{"formula": "Y₂CoRu₃", "sg": "No. 166", "xc": "r²SCAN", "field gradient Vzz (Y) [×10²¹ V/m²]": -1.35, "field gradient's asymmetry (Y)": 0.00, "field gradient Vzz (Co) [×10²¹ V/m²]": -3.82, "field gradient's asymmetry (Co)": 0.00, "quadrupole coupling size (Co) [MHz]": 38.8, "highest NQR line (Co) [MHz]": 8.31}
{"formula": "UCm₂N₄", "sg": "No. 55", "xc": "r2SCAN shifted to the HSE06 gap", "refractive index at 589 nm (along a)": 3.17, "refractive index at 589 nm (along b)": 3.16, "refractive index at 589 nm (along c)": 3.10}
{"formula": "K₃Au₅Pb", "sg": "No. 74", "xc": "r²SCAN", "resistivity times mean free path along worst axis [×10⁻¹⁶ Ω m²]": 87.2}
{"formula": "C₄H₈MnN₂O₆", "sg": "No. 15", "xc": "r2SCAN+U+rVV10", "bulk over shear modulus": 2.34, "longitudinal sound speed [km/s]": 4.31, "transverse sound speed [km/s]": 2.25, "mean sound speed [km/s]": 2.51, "Debye temperature [K]": 351, "minimum lattice thermal conductivity [W/(m K)]": 1.1}
{"formula": "Pt₅ZnAs", "sg": "No. 123", "xc": "r²SCAN", "theoretical band gap [eV]": 0.00}
{"formula": "UCo₃B₂", "sg": "No. 191", "xc": "r²SCAN", "states at the Fermi level [per eV per atom]": 0.40}
{"formula": "ScNbSi", "sg": "I4/mmm", "xc": "r²SCAN", "interband ε2 (3 eV)": 13, "interband ε2 (5 eV)": 7.0}
{"formula": "Pd₄Ag₃Au₂", "sg": "No. 12", "xc": "r²SCAN", "states at the Fermi level [per eV per atom]": 0.33}
{"formula": "CuZn₂In", "sg": "No. 11", "xc": "r²SCAN", "mean Bader basin volume (Cu) [Å³]": 14.5, "mean Bader basin volume (Zn) [Å³]": 15.4, "mean Bader basin volume (In) [Å³]": 20.0}
{"formula": "TiCrRhAl", "sg": "No. 216", "xc": "r²SCAN", "nearest neighbours (Cr–Al) [Å]": 2.63, "nearest neighbours (Ti–Cr) [Å]": 2.63, "nearest neighbours (Ti–Rh) [Å]": 2.63}
{"formula": "YbPd₅Ga₂", "sg": "No. 139", "xc": "r²SCAN", "mean Bader charge (Yb) [e]": 1.51, "mean Bader charge (Pd) [e]": -0.56, "mean Bader charge (Ga) [e]": 0.64}
{"formula": "LiAgBa₂Br₆", "sg": "No. 14", "xc": "r2SCAN + spin-orbit coupling", "valence spin splitting [meV]": 0.00, "valence spin splitting coefficient α [eV Å]": 0.00, "conduction spin splitting [meV]": 0.00, "conduction spin splitting coefficient α [eV Å]": 0.00}
{"formula": "FeRh₂Pt₅", "sg": "No. 69", "xc": "r²SCAN", "bulk modulus [GPa]": 245}
{"formula": "C₉H₈OS", "sg": "No. 19", "xc": "r2SCAN+rVV10", "electron mass (along a) [m_e]": 2.7, "electron mass (along c) [m_e]": 5.7, "electron mass (along b) [m_e]": 7.9}
{"formula": "Ba₇Tl₃O₂", "sg": "No. 65", "xc": "r²SCAN", "mean Bader charge (Ba) [e]": 1.13, "mean Bader charge (Tl) [e]": -1.64, "mean Bader charge (O) [e]": -1.49}
{"formula": "Dy₂Pd₂Pb", "sg": "No. 127", "xc": "r²SCAN", "absorption of a small sphere in water (400 to 700 nm) [μm²/μm³]": 15, "absorption of a small sphere in water (700 to 1350 nm) [μm²/μm³]": 6.1}
{"formula": "K₃Ho₂ScO₆", "sg": "No. 12", "xc": "r2SCAN shifted to the HSE06 gap", "refractive index at 589 nm (perpendicular to the ab plane)": 1.79, "refractive index at 589 nm (along a)": 1.87, "refractive index at 589 nm (along b)": 1.87}
{"formula": "Ba₂Cd(HPO₄)₂(H₂PO₄)₂", "sg": "No. 14", "xc": "r²SCAN", "r2SCAN gap without the coupling [eV]": 5.42}
{"formula": "KCuTiTeSe₂", "sg": "No. 63", "xc": "r2SCAN+rVV10", "energy of formation [eV per atom]": -1.01}
{"formula": "GdFe(CN)6·4H2O", "sg": "Cmcm", "xc": "r2SCAN+rVV10", "energy above hull [meV/atom]": 260, "cohesive energy [eV/atom]": 4.94, "density [g/cm³]": 2.35}
{"formula": "Sc₂ZrAu₂", "sg": "No. 127", "xc": "r²SCAN", "plasma frequency [eV]": 2.35, "rms Fermi velocity [×10⁵ m/s]": 2.40, "resistivity times mean free path [×10⁻¹⁶ Ω m²]": 23.1, "lowest plasma frequency [eV]": 2.29, "highest plasma frequency [eV]": 2.47, "resistivity times mean free path along best axis [×10⁻¹⁶ Ω m²]": 22.5}
{"formula": "K₃PH₆", "sg": "No. 36", "xc": "r2SCAN + spin-orbit coupling", "valence spin splitting [meV]": 0.00, "conduction spin splitting [meV]": 0.00}
{"formula": "YRh2Zn10", "sg": "Fmmm", "xc": "r²SCAN", "resistivity times mean free path along worst axis [×10⁻¹⁶ Ω m²]": 13.3}
{"formula": "La4MgTi3O12", "sg": "P-1", "xc": "r2SCAN+U", "elastic constant (C45) [GPa]": -0.4, "elastic constant (C46) [GPa]": 5.3, "elastic constant (C56) [GPa]": 6.4}